Calculated properties

At the r²SCAN level, CsRbTc2F12 in R-3m shows an average volume per atom of 17.0 Å^3/atom.

According to HSE06, SiGeO4 in C2221 has an average volume per atom of 15.2 Å^3/atom.

At the HSE06 level, CsBaIrH6 in No. 216 shows an average volume per atom of 16.3 Å^3/atom.

At the rev-vdW-DF2 level, MnAsSe4 in No. 2 shows an average volume per atom of 21.8 Å^3/atom.

At the PBEsol level, Zr4Co3Rh3Ni6 in Fmmm shows an average volume per atom of 13.2 Å^3/atom.

According to r2SCAN+SOC, LaPtAlSi2 in I4mm has an average volume per atom of 19.0 Å^3/atom.

According to PBEsol, AuCu4Ag2In2 in No. 12 has an average volume per atom of 15.3 Å^3/atom.

At the r2SCAN0 level, BaLuAuTe3 in No. 63 shows an average volume per atom of 31.5 Å^3/atom.

According to SevenNet-0 (machine-learned potential), Cs3K2CuSb2 in C2/m has an average volume per atom of 39.6 Å^3/atom.

At the PBEsol level, SrPdCuGe2 in No. 119 shows an average volume per atom of 18.8 Å^3/atom.

At the PET-OMAD-S (machine-learned potential) level, Cs2Al2P2S in No. 12 shows an average volume per atom of 27.1 Å^3/atom.

According to PBEsol, Y3Cu4Si2 in C2/m has an average volume per atom of 17.9 Å^3/atom.